| formula | space group | functional | remark | result |
|---|---|---|---|---|
| Sr2B2O5 | P-1 | r2SCAN shifted to the HSE06 gap | - | refractive index at 589 nm (at 31° from a) 1.59; refractive index at 589 nm (at 35° from b) 1.66; refractive index at 589 nm (at 40° from c) 1.66 |
| ScPd3Ga intermetallic | #63 | r2SCAN | - | mean Bader charge (Sc) 1.64 e; mean Bader charge (Pd) -0.67 e; mean Bader charge (Ga) 0.36 e |
| Rh4Pt5Cu intermetallic | #123 | r2SCAN | - | nearest neighbours (Pt–Cu) 2.65 Å; nearest neighbours (Rh–Pt) 2.73 Å; nearest neighbours (Pt–Pt) 2.74 Å |
| Ta3SeBr7 | #156 | r2SCAN+rVV10 | - | volume 26 Å³ per atom |
| Nb12IrSn3 | Pmmm | r2SCAN | - | reflectance (450 nm) 57 %; reflectance (550 nm) 61 %; reflectance (633 nm) 65 %; reflectance (650 nm) 65 % |
| Sc6CrTe2 | P-62m | r2SCAN | metallic, and in good metals electrons carry most of the heat | bulk over shear modulus 1.63; longitudinal sound speed 5.08 km/s; transverse sound speed 2.95 km/s; mean sound speed 3.27 km/s; Debye temperature 344 K; minimum lattice thermal conductivity 0.76 W/(m K) |
| Sc3Pt4Zn | P4/mmm | r2SCAN | - | interband ε2 (3 eV) 9.7; interband ε2 (5 eV) 13 |
| Sc2TiNiCu2Al3 | #38 | r2SCAN | - | field gradient Vzz (Sc) 0.89 ×10²¹ V/m²; field gradient's asymmetry (Sc) 0.83; quadrupole coupling size (Sc) 4.71 MHz; highest NQR line (Sc) 0.935 MHz; field gradient Vzz (Ti) -0.83 ×10²¹ V/m²; field gradient's asymmetry (Ti) 0.85 |